First-principles data

Zn3Ga2Ge3N8 in P-4, substitutional C impurity at the N site (CN) (next to 1 Ga, 2 Ge and 1 Zn), 1 of 16 replaced / r²SCAN+rVV10 / total spin moment per cell: 1 Bohr magnetons / largest on-site spin moment: 0.327 Bohr magnetons
iron telluride Fe3Te8 in R-3, substitutional vanadium impurity at the Fe site, 1 of 9 replaced / HSE06 / total spin moment per cell: 13 Bohr magnetons / largest on-site spin moment: 2.510 Bohr magnetons
calcium niobium nitride Ca3NbN3 in Cmcm, substitutional O impurity at the N site (ON) (6-fold site), 1 of 12 replaced / DD-r²SCANH (remark: doubtful) / total spin moment per cell: 0.000 Bohr magnetons / largest on-site spin moment: 0.068 Bohr magnetons
In4Ga2TeSe5 in P3m1, Ge substituting for Ga (next to 1 In and 3 Se), 1 in 6 / PBEsol+D3(BJ) (remark: doubtful) / total spin moment per cell: 0.210 Bohr magnetons / largest on-site spin moment: 0.026 Bohr magnetons
gadolinium oxide Gd2O3 in Ia-3, substitutional Zr impurity at the Gd site (ZrGd) (site 1 of 2), 1 of 16 replaced / PBEsol / total spin moment per cell: 104.1 Bohr magnetons / largest on-site spin moment: 6.830 Bohr magnetons
manganese bismuth vanadium oxide MnBiVO5 in P-1, substitutional Sn impurity at the vanadium site (Sn_V), 1 of 4 replaced / PBEsol / total spin moment per cell: 1 Bohr magnetons / largest on-site spin moment: 3.965 Bohr magnetons
CaSnO3 in R-3, P substituting for O, 1 in 24 / r2SCAN / total spin moment per cell: 1 Bohr magnetons / largest on-site spin moment: 0.494 Bohr magnetons
TiS3 in P21/m, Ir substituting for Ti, 1 in 8 / rVV10 / total spin moment per cell: 1 Bohr magnetons / largest on-site spin moment: 0.247 Bohr magnetons
indium selenide In2Se5 in I4/m, neutral missing In atom (VIn), cell size N_atoms = 28 / PBEsol (remark: doubtful: the moment doesn't fit the electron count, so bands are partly filled on this k-mesh) / total spin moment per cell: 1.625 Bohr magnetons / largest on-site spin moment: 0.103 Bohr magnetons
palmierite-type Ba3V2O8, substitutional Ge impurity at the vanadium site (Ge_V), 1 of 8 replaced / vdW-DF-cx / total spin moment per cell: 1 Bohr magnetons / largest on-site spin moment: 0.379 Bohr magnetons
Mg2SiO4 in P-3m1, substitutional C impurity at the O site (CO) (site 1 of 2), 1 of 24 replaced / PBEsol+SOC / total spin moment per cell: 2 Bohr magnetons / largest on-site spin moment: 0.775 Bohr magnetons / magnitude of the largest atomic orbital magnetic moment: 0.000 Bohr magnetons
zinc-blende CdSe, substitutional Ru impurity at the Cd site (RuCd), 1 of 16 replaced / r2SCAN / total spin moment per cell: 2 Bohr magnetons / largest on-site spin moment: 1.448 Bohr magnetons